First-principles data

PBEsol predicts that GaAl2PSb2 (P3m1) has an elastic stiffness constant C$_{44}$ of 29.47 GPa, a ν$_H$ of 0.268, an estimated Vickers hardness (empirical correlation) of 5.018 GPa, a longitudinal sound speed in the polycrystalline material of 4.967 km s⁻¹, an aggregate shear-wave velocity V$_S$ of 2.796 km s⁻¹ and a Debye temperature derived from elastic moduli of 312.9 K. PBEsol predicts that Mg$_3$HgTe$_4$ (Cmmm, #65) has an E$_f$ of -0.59 eV/atom. MACE-MPA-0 (machine-learned potential) gives MgAuO$_2$ (C2/m, #12) an E$_f$ of -1.22 eV/atom. r2SCAN predicts that calcium zinc oxysulfide (CaZnOS) (P6$_3$mc, #186) has a cell volume per atom of 17.3 Å^3/atom. LC-ωPBE gives Cu$_2$MnSiSe$_4$ (I$\bar{4}$2m, #121) a cell volume per atom of 21.3 Å^3/atom. PET-OMAD-S+D3(BJ) (machine-learned potential) predicts that Mg$_2$Zn$_3$O$_5$ (I$\bar{4}$m2, #119) (at 6 GPa) has a cell volume per atom of 11.2 Å^3/atom. rev-vdW-DF2+SOC gives NbCo5 (Cmmm) a net magnetic moment μ of 0.80 μB/atom. r2SCAN predicts that ZnGeO3 (Amm2) has a cell volume per atom of 14.3 Å^3/atom. AM05 predicts that AgAuSn (F$\bar{4}$3m, #216) has a DOS within ~0.2 eV of E$_F$ of 0.365 states/eV per atom, an avg. Fermi velocity v$_F$ of 11.26 10⁵ m/s, an elastic stiffness constant C$_{11}$ of 102.9 GPa, an elastic stiffness constant C$_{12}$ of 90.24 GPa and an elastic stiffness constant C$_{44}$ of 9.79 GPa. HSE06 predicts that AlSiCN (P3m1, #156) has a theoretical smallest direct gap of 5.431 eV. PET-MAD-S 1.6 (machine-learned potential) predicts that YIn2GaN4 (P3m1) has a VRH shear modulus G of 46.20 GPa, a Young's modulus E in the Hill approximation of 124.5 GPa, an elastic stiffness constant C$_{11}$ of 210.5 GPa, an elastic stiffness constant C$_{12}$ of 96.67 GPa, an elastic stiffness constant C$_{13}$ of 94.94 GPa and an elastic stiffness constant C$_{33}$ of 225.4 GPa. In experiments on SnPbS2 (teallite, Pnma), the density is 6.4 g/cm³. r2SCAN gives SnPbS$_2$ (R$\bar{3}$m, #166) a theoretical density of 6.321 g/cc, a ⟨d$_{NN}$⟩ of 2.932 angstrom, a lattice constant a of 4.168 angstrom, a unit-cell edge length c of 20.43 angstrom and a ⟨d⟩ from the Pb site to its 12 NNs of 3.575 angstrom. LDA predicts that W$_4$AlC$_2$As (P$\bar{6}$m2, #187) has a DOS within ~0.2 eV of E$_F$ of 0.584 states/eV per atom. mTASK gives Ga$_2$Al$_3$Sb$_5$ (I$\bar{4}$m2, #119) a theoretical smallest direct gap of 1.519 eV. HSE06+D3 predicts that CdSiS$_3$ (R$\bar{3}$, #148) has a wavenumber of the lowest-lying optical phonon at the Brillouin zone centre (negative if imaginary) of 54.79 cm^-1. PBEsol+DMFT gives InNiF$_6$ (R$\bar{3}$, #148) ([0001] axis strained by +3%, remaining dimensions unchanged) a largest screened d-shell local moment in the paramagnetic phase of 2.816 μB and a max. instantaneous d moment of 2.845 μB. HSE06 predicts that La$_2$Bi (I4/mmm, #139) (remark: without LO-TO splitting) has a top zone-centre optical mode of 114 cm^-1. As measured, MgSe (zinc blende, F-43m) has a band gap of 4.05 eV (300 K). HSE06 gives wurtzite magnesium selenide a theoretical smallest direct gap of 3.668 eV. TASK gives Sn$_4$SSe$_2$Te (Cmmm, #65) (at the lattice parameters of Pb$_4$SSe$_2$Te) (remark: doubtful: the gap is so narrow that the bands may be crossed or inverted) a theoretical smallest direct gap of 0.106 eV. In the lab, BaF2 (phase not stated) shows a band gap of 10.75 eV (4.2 K, direct, from n = 1, 2 exciton series extrapolation, exciton series in ε2). TASK predicts that barium difluoride (BaF$_2$) (P$\bar{6}$2m, #189) has a theoretical bandgap energy of 8.83 eV. PBEsol gives Cd$_2$Be$_3$S$_3$Se$_2$ (R3m, #160) an E$_f$ of -0.67 eV/atom. HSE06 predicts that Pb2Cd2S3Te (Cm) has a lattice constant a of 13.61 angstrom, a unit-cell edge length b of 4.038 angstrom, a unit-cell edge length c of 7.695 angstrom, a theoretical density of 6.813 g/cc, a ⟨d$_{NN}$⟩ of 2.720 angstrom and an angle between the a and c axes of the conventional cell of 95.90 °. BLYP+D3(BJ) gives InAl4P5 (R3m) (+1% biaxial strain in the (0001) plane) a cell volume per atom of 21.9 Å^3/atom. PBEsol predicts that ZrPt (Pmma, #51) has a wavenumber of the lowest-lying optical phonon at the Brillouin zone centre (negative if imaginary) of 57.78 cm^-1. PBEsol predicts that FrCsBr$_2$Cl$_2$ (P$\bar{1}$, #2) has a theoretical density of 3.962 g/cc, a ⟨d$_{NN}$⟩ of 2.886 angstrom, a lattice constant a of 6.782 angstrom, a unit-cell edge length b of 6.782 angstrom, a unit-cell edge length c of 11.21 angstrom and an average nearest-neighbor distance around Fr (CN = 5) of 3.479 angstrom. HSE06 gives CdSiPAs (I2$_1$2$_1$2$_1$, #24) a theoretical smallest direct gap of 1.852 eV. PBEsol predicts that SrPd2Si2 (I4/mmm) has a basal-plane ρ$_e$-ph at 300 K of 24.73 micro-ohm cm, a phonon resistivity ρ$_{ph}$ parallel to c at T = 300 K of 18.20 micro-ohm cm, an EPC constant λ of 0.520 and an electron mean free path at 300 K of 5.591 nm. PET-OMat-S (machine-learned potential) predicts that YZrSnC (P-3m1) has a B$_0$ of 93 GPa. rSCAN gives ordered Rb0.5K2.5P (P3m1) (+0.75% isotropic strain within the (0001) plane) a theoretical bandgap energy of 0.40 eV. AFQMC gives Sr2SiN2F2 (P-3m1) a cohesive energy of the solid of 4.907 eV/atom. PBEsol gives TiTaWAl (F$\bar{4}$3m, #216) (remark: doubtful: the average over energy may be far from the value at the Fermi level itself, and can even change the other way) a DOS within ~0.2 eV of E$_F$ of 0.390 states/eV per atom. PBEsol predicts that In$_5$NP$_2$As$_2$ (R3m, #160) (at 3 GPa) (remark: without LO-TO splitting) has a top zone-centre optical mode of 511 cm^-1.